Simulation summary

## rhombohedral sodium osmium oxide Na6OsO6 (R-3, No. 148)
r2SCAN results
Pugh's ductility index (B/G): 1.40
vl: 4.77 km/s
transverse wave speed cT: 2.88 km/s
average sound velocity: 3.19 km/s
T_Debye: 407 K
amorphous limit of the lattice thermal conductivity: 1.1 W/mK

## monoclinic strontium lanthanum nitride SrLaN2 (C2/m, No. 12)
r2SCAN results
Pugh's ductility index (B/G): 1.41
vl: 4.27 km/s
transverse wave speed cT: 2.58 km/s
average sound velocity: 2.85 km/s
T_Debye: 314 K
amorphous limit of the lattice thermal conductivity: 0.72 W/mK

## CuAu5 (Cmmm)
r2SCAN results
remark: metallic, and in good metals electrons carry most of the heat
Pugh's ductility index (B/G): 7.62
vl: 3.22 km/s
transverse wave speed cT: 1.08 km/s
average sound velocity: 1.22 km/s
T_Debye: 143 K
amorphous limit of the lattice thermal conductivity: 0.46 W/mK

## rhombohedral magnesium tantalum nitride Mg5Ta3N8 (R-3m, No. 166)
r2SCAN results
remark: metallic, and in good metals electrons carry most of the heat
Pugh's ductility index (B/G): 1.35
vl: 7.36 km/s
transverse wave speed cT: 4.49 km/s
average sound velocity: 4.96 km/s
T_Debye: 677 K
amorphous limit of the lattice thermal conductivity: 1.9 W/mK

## Mg5FeRh6 (Immm)
r2SCAN results
remark: metallic, and in good metals electrons carry most of the heat
Pugh's ductility index (B/G): 1.93
vl: 5.54 km/s
transverse wave speed cT: 3.07 km/s
average sound velocity: 3.42 km/s
T_Debye: 418 K
amorphous limit of the lattice thermal conductivity: 1.1 W/mK

## orthorhombic sodium platinum oxide Na2PtO2 (Immm, No. 71)
r2SCAN results
Pugh's ductility index (B/G): 2.53
vl: 4.24 km/s
transverse wave speed cT: 2.16 km/s
average sound velocity: 2.42 km/s
T_Debye: 302 K
amorphous limit of the lattice thermal conductivity: 0.84 W/mK

## hexagonal Ca3(BO3)P (P63/mmc, No. 194)
r2SCAN results
Pugh's ductility index (B/G): 1.47
vl: 7.17 km/s
transverse wave speed cT: 4.28 km/s
average sound velocity: 4.74 km/s
T_Debye: 556 K
amorphous limit of the lattice thermal conductivity: 1.4 W/mK

## orthorhombic Mn-Rh-Cu compound Mn2RhCu (Pmm2, No. 25)
r2SCAN results
remark: metallic, and in good metals electrons carry most of the heat
Pugh's ductility index (B/G): 2.29
vl: 5.03 km/s
transverse wave speed cT: 2.64 km/s
average sound velocity: 2.95 km/s
T_Debye: 370 K
amorphous limit of the lattice thermal conductivity: 1.0 W/mK